Calculated properties

Compound; Space group; System; Functional; Remark; Result; expt.
BiF3; P63/mmc, no. 194; -; r²SCAN; -; ε_inf 3.65; -
S2SbTl; P21/m, no. 11; -; GGA-PBE; -; "D_calc 5.87 g/cm^3; energy relative to competing phases 12 meV per atom; cohesive energy 3.04 eV per atom"; S2SbTl (weissbergite, P-1): density 6.1 g/cm³ (X-ray)
BrOY; R-3m, no. 166; temperature: 300; r2SCAN+D4; -; "lattice contribution to the thermal conductivity at room temperature, maximized over direction (Boltzmann equation, r2SCAN functional) 15.21 W/(m·K); mean κ_lat at room temperature with no phonon–isotope scattering (r2SCAN phonon BTE) 10.66 W/(m·K); four-phonon contribution to the total scattering rate of heat-carrying phonons at room temperature (BTE, r2SCAN) 5 %; phonon mean free path at 50% cumulative lattice thermal conductivity at room temperature (BTE, r2SCAN) 60.6 nm"; -
FeRbSe2; Immm, no. 71; -; r2SCAN+rVV10; -; theoretical band gap 1.11 eV; -
LiSH; Cc; -; TASK; -; TASK-calculated energy separation between the lowest direct gap and the fundamental gap 0.00 eV; -
RbTl2Cr3O12; C2/m; -; r2SCAN+rVV10; without LO-TO splitting; top zone-centre optical mode 1022 cm⁻¹; -
Ga6Ge2S3Si; I-42d, no. 122; -; HSE06; -; theoretical direct band gap 1.81 eV; -
GeLi2O6Te; R3, no. 146; -; vdW-DF-cx; -; "D_calc 4.90 g/cm^3; energy relative to competing phases -25 meV per atom"; -
Ca2Pd3Ge; R-3m; -; GGA-PBEsol; -; room-temperature resistivity 12.8 μΩ·cm; -
ordered Na0.5Li1.5Bi; P63/mmc, no. 194; -; r²SCAN; -; "D_calc 5.48 g/cm^3; energy relative to competing phases 47 meV per atom; cohesive energy 2.23 eV per atom; total DOS at the Fermi energy 0.20 per eV per atom"; -
Al4B2O9; Cmc21, no. 36; -; HSE06; -; theoretical band gap 7.19 eV; -
GeNa4O4; P-1, no. 2; -; r²SCAN; -; theoretical direct band gap 3.67 eV; -
ZrCuSiAs; P4/nmm; -; r²SCAN; -; r2SCAN resistivity of a square wire of width 8 nm at room temperature 47.6 μΩ·cm; -
C2CdN2S2; C2/m, no. 12; -; r2SCAN+D4; -; E_form 0.05 eV per atom; C2CdN2S2 (phase not stated): formation enthalpy 12.43 kcal/mol (298 K)
Br4Zr; P21/c, no. 14; -; r²SCAN; -; ε_inf 4.52; -
ScSbO4; Cmmm; -; Boltzmann equation in r2SCAN; -; mean phonon thermal conductivity at room temperature calculated with the r2SCAN functional 34.9 W/(m·K); -
AlY; Cmcm, no. 63; -; r²SCAN; -; "bandwidth of hyperbolic dispersion 0.00 eV; CIE 1976 a,b chroma 12; lightness L* 75; a* (+ red, − green) 1; CIELAB b* 12; plasma energy (minimum over polarisation directions) 2.92 eV"; -
CdInLaPt2; I-4m2, no. 119; -; GGA-PBEsol; -; "D_calc 11.58 g/cm^3; total DOS at the Fermi energy 0.57 per eV per atom"; -
Ba3SrB8S16; P422; temperature: 300; Boltzmann equation in r2SCAN; -; "average κL at room temperature (BTE, r2SCAN) 7.19 W/(m·K); κ_lat along the lowest-conductivity axis (T = 300 K, r²SCAN) 2.28 W/(m·K); ratio of the largest to the smallest principal lattice thermal conductivity at room temperature calculated with r2SCAN 7.5; mode-averaged phonon linewidth normalized by frequency at room temperature with the r2SCAN meta-GGA 1.5 %"; -
AlInS3; P61, no. 169; -; r2SCAN+rVV10; -; net magnetization 0.00 μ_B/atom; -
HfSe3Tl2; C2/m, no. 12; -; HSE06; -; theoretical band gap 1.46 eV; -
orthorhombic P2Si; Pnma, no. 62; -; r²SCAN; -; "D_calc 2.32 g/cm^3; cohesive energy 3.97 eV per atom"; -
Bi5O12Y3; I-43m, no. 217; -; HSE06; -; theoretical band gap 3.90 eV; -
CSnTi3; Pm-3m, no. 221; -; r2SCAN, for the best-conducting or the mean polarisation; -; ħω_p of the lowest plasmon (most conductive polarisation or polarisation average) 9.16 eV; -